First-principles data

We ran HSEsol on AuBS2 (space group #72) and found that its theoretical minimum direct energy gap is 0.28 eV, its theoretical band-gap energy (incl. SOC) is 0.13 eV, its density is 6.19 g/cc and its E_compound − E_competing phases is 8 meV/atom.
We ran DFT (r2SCAN) on BiMnRuO6 (space group #149) and found that its theoretical minimum direct energy gap is 1.01 eV.